Simulation summary

orthorhombic C1 O3 Pb1 (Pmmn) was studied in LDA, where its effective mass of electrons equals 1.44 m₀.

Within r2SCAN, trigonal Br6 Hg1 Sb1 Tl1 (P312) is found to have a compression modulus of 16 GPa.